compound  symmetry  system  functional  remark  result
(110)-oriented Sc3Rh2Al surface  #123  6.8 Å film  DFT-HSE06  doubtful  mean density of states in a window of roughly ±0.2 eV centred on E_F 0.504 states/eV per atom
(001)-oriented rubidium surface  #139  16.0 Å film  r²SCAN+SOC  doubtful  mean density of states in a window of roughly ±0.2 eV centred on E_F 1.008 states/eV per atom
V3Cr4  #160  -  DFT-r2SCAN  -  mean density of states in a window of roughly ±0.2 eV centred on E_F 0.692 states/eV per atom
Ti3TaMn2  P4/mmm  -  DFT-PBEsol  -  mean density of states in a window of roughly ±0.2 eV centred on E_F 1.083 states/eV per atom; G_Hill 43.88 GPa; E_VRH 121.7 GPa; second-order elastic constant C11 313.4 GPa; second-order elastic constant C12 117.4 GPa; second-order elastic constant C13 128.4 GPa